Calculated properties

Crystal	Space group	Case	Method	Remark	Result
VSnPtSe6	Cm	sheet, 2 layers	HSE06+D3(BJ)	-	magnetic moment per atom 0.11 μ_B/atom
rhombohedral Yb3Pd4	#148	point defect Yb(Pd)^0 (site 1 of 3), Pd-rich limit, 28-atom supercell	BEEF-vdW	doubtful: it includes the strain energy of another functional's geometry	formation energy 3.90 eV